{"compound": "tetragonal double perovskite barium holmium tantalate", "method": "HSE06 hybrid DFT", "remark": "4f levels left out", "calculated bandgap [eV]": 5.1}
{"compound": "La2Bi2Ti3O12", "space_group": "Aea2", "method": "HSE06 hybrid DFT", "calculated bandgap [eV]": 3.5}
{"compound": "Nb", "space_group": "Im-3m", "method": "r2SCAN meta-GGA", "calculated bandgap [eV]": 0.0, "expt.": "band gap 0 eV (a metal, no gap)"}
{"compound": "W44Mo20O", "space_group": "Cm", "system": "spin polarization neglected", "method": "r2SCAN meta-GGA", "calculated bandgap [eV]": 0.0}
{"compound": "YP5", "space_group": "P21/m", "method": "an optimally tuned hybrid with spin-orbit coupling", "calculated bandgap [eV]": 0.7}
{"compound": "BaSn3S4", "space_group": "Cm", "method": "an optimally tuned hybrid with spin-orbit coupling", "calculated bandgap [eV]": 1.7}
{"compound": "dolomite-type CaSn(BO3)2", "method": "G0W0 with spin-orbit coupling", "calculated bandgap [eV]": 7.0}
{"compound": "YInTe3", "space_group": "Cmc21", "method": "HSE06 hybrid DFT", "calculated bandgap [eV]": 1.4}
{"compound": "copper zinc silicon sulfide", "space_group": "Pmn21", "method": "DD-RSH-CAM with spin-orbit coupling", "calculated bandgap [eV]": 3.3, "expt.": "band gap 2.97 eV (wurtz-stannite, 300 K, indirect)"}
{"compound": "Ba3Ge2B6O16", "space_group": "P-1", "method": "HSE06 hybrid DFT", "calculated bandgap [eV]": 6.3}
{"compound": "GaSiO3", "space_group": "I41/a", "method": "HSE06 hybrid DFT", "calculated bandgap [eV]": 4.4}
{"compound": "Mo53Cu", "space_group": "Pm-3m", "system": "spin polarization neglected", "method": "r2SCAN meta-GGA", "calculated bandgap [eV]": 0.0}
{"compound": "Ba5CaIr4O18", "space_group": "P1", "method": "HSE06 hybrid DFT", "calculated bandgap [eV]": 2.2}
{"compound": "Hg3Se2S", "space_group": "Imm2", "method": "DFT (PBEsol)", "calculated bandgap [eV]": 0.0}
{"compound": "B20 CoSi", "space_group": "P213", "method": "HSE06 hybrid DFT", "calculated bandgap [eV]": 0.0}
{"compound": "Na2ZnSiSe4", "space_group": "I-4", "method": "HSE06 hybrid DFT", "calculated bandgap [eV]": 3.3}